First-principles data

We ran r²SCAN+U and PBEsol+U on monoclinic Ba7Ca2Mn3Cr2O20 [C2/m] (remark: has imaginary modes) and found that its electronic permittivity is 4.74, its refractive index is 2.18, its birefringence is 0.132, its reflectance below the gap is 0.137, its electronic polarisability is 66.9 Å³ per formula unit and its highest polar longitudinal frequency is 933 cm-1.